DFT results

| formula | space group | case | method | remark | result |
|---|---|---|---|---|---|
| Zr3GeO | Cmcm | (100) surface, 7.0 Å film | DFT-LDA | - | density of states within about 0.2 eV of the Fermi energy 0.729 states/eV per atom |
| BaSrIrBiO6 | P1 | - | HSEsol | - | net magnetization 0.20 μB/atom |
| SrNi2As2O8 | R-3 | Cl substituting for O (4-fold site), 1 in 32 | LDA+U | - | net spin magnetic moment per cell 15 μB; max. atomic spin moment ms 1.704 μB |
| Zr4Pt4SiGe3 | Pm | - | r²SCAN | - | enthalpy of mixing ΔH_mix from the Pnma end members ZrPtSi and ZrPtGe -3.315 meV per atom |
| Mn3Sn2 | - | (10-11) film, about 9 Å thick, with Si for the outermost Sn | HSE | doubtful: the result may owe much to the strain of another method's geometry | net magnetization 2.11 μB/atom |
| Ca2AgAu3Ge2S8 | P2 | - | PET-OMAD-S (machine-learned potential) | - | mean atomic volume 22.2 Å^3/atom |
| Pd3In2As(100) surface | Cmc21 | slab thickness = 11.6 Å | BEEF-vdW | doubtful: it includes the strain energy of another functional's geometry | γ_surf 0.89 J m-2 |
| Ta3Au(110) surface | P4/mmm | slab thickness = 4.8 Å | GGA-PBEsol | - | density of states within about 0.2 eV of the Fermi energy 0.984 states/eV per atom |
| La3Pd2Pt2Ga4 | Immm | - | mBEEF | doubtful: it includes the strain energy of another functional's geometry | enthalpy of mixing ΔH_mix from the Immm end members La3Pd4Ga4 and La3Pt4Ga4 -26.61 meV per atom |
| CaYAuSn(110) surface | F-43m | slab thickness = 10.3 Å | optB88-vdW | - | work function φ 3.62 eV |
| FeIr4Co3 | I4/mmm | neutral antisite iron on the iridium sublattice (Fe_Ir), supercell size: 32 atoms | DFT-LDA | doubtful | net spin magnetic moment per cell 19.82 μB |
| Zn4STe3(100) surface | I-42m | slab thickness = 8.8 Å | HSE | - | theoretical band gap 1.43 eV |
| Zr4AlN2 | Cmcm | - | HSE | - | enthalpy of formation -1.26 eV/atom |
| Na2H4BO4Cl | P4/nmm | - | mBEEF | - | enthalpy of formation -1.74 eV/atom |
| PdSnSe3 | P21/m | sheet, 1 layer | r2SCAN+D3(BJ)-ATM | doubtful: the k-mesh, or the interpolation on it, may be too coarse | density of states within about 0.2 eV of the Fermi energy 0.357 states/eV per atom |
| Mn2FeNi | I-4m2 | (100) surface, 7.0 Å film | SOGGA | doubtful | work function φ 4.44 eV |
| ZnCdSe4 | P21/c | - | GGA-PBEsol | - | Cd–neighbour distance averaged over the 6 closest atoms 2.788 Å; Zn–neighbour distance averaged over the 6 closest atoms 2.626 Å |
| orthorhombic Sb2S3 | - | palladium substitutional on antimony (Pd_Sb) (5-fold site), 1 out of 16 | MGGAC | - | net spin magnetic moment per cell 1.012 μB; max. atomic spin moment ms 0.422 μB |
| CdZn2SeTe2 | Cm | phosphorus substitutional on tellurium (P_Te) (next to 2 Cd and 2 Zn), 1 out of 12 | HSE | - | theoretical largest Eg near the Fermi energy 1.561 eV; theoretical electronic gap between occupied and empty levels 0.000 eV |
| MgAg2SiS4(100) surface | I-42m | slab thickness = 13.7 Å | MS0 | - | CBM depth below vacuum 4.72 eV |
| BaCaTe4(100) surface | P4/nbm | slab thickness = 3.4 Å | PET-MAD-S 1.6 (machine-learned potential) | - | γ_surf 0.48 J m-2 |
| Ba2CN2I2(010) surface | C2/m | slab thickness = 4.7 Å | GGA-PBEsol | - | theoretical minimum direct energy gap 3.343 eV |
| HNiOCl(010) surface | R3m | slab thickness = 9.7 Å | GGA-PBEsol | - | theoretical band gap 0.43 eV |
| SbSeCl | R-3m | germanium substitutional on antimony (Ge_Sb), 1 out of 8 | rVV10 | - | theoretical largest Eg near the Fermi energy 0.545 eV; theoretical electronic gap between occupied and empty levels 0.000 eV |
| IrZnIn2 | P63/mmc | neutral missing indium atom (v_In), relative to the pure elements, supercell of 32 atoms | SevenNet-l3i5 (machine-learned potential) | - | formation enthalpy -0.70 eV |
| Ti3SiGe2 | P63/mmc | niobium substitutional on titanium (Nb_Ti) (next to 6 Ge), 1 out of 18 | r²SCAN | - | ΔE_sub 0.59 eV |
| MgCd2S3 | - | (10-10)-oriented slab, slab thickness ca. 10 Å, Miller indices {211} in the underlying cubic lattice, Hg substitution at the outermost Cd positions | HSE | - | theoretical band gap 1.24 eV |
| GeSi3C3Sn | P3m1 | - | SCAN | - | enthalpy of formation 0.38 eV/atom |
| rock-salt SrS(110) surface | - | slab thickness = 6.3 Å | GGA-PBEsol | - | CBM depth below vacuum 2.39 eV |
| Cr3Al4 | I4/mmm | (100) surface, 7.5 Å film | r²SCAN | doubtful | net magnetization 0.66 μB/atom |
| tetragonal WO3 | P4/ncc | indium substitutional on tungsten (In_W), 1 out of 8 | optPBE-vdW | doubtful: a missing or small moment may come from starting with too little spin, or none | net spin magnetic moment per cell 0.002 μB; max. atomic spin moment ms 0.000 μB |
| NiPtBi2O8 | P2/m | antimony substitutional on bismuth (Sb_Bi), 1 out of 4 | DFT-LDA | - | density of states within about 0.4 eV of the Fermi energy 0.366 states/eV per atom; spin polarization around the Fermi energy -25.13 %; net spin magnetic moment per cell 3.354 μB; max. atomic spin moment ms 1.283 μB |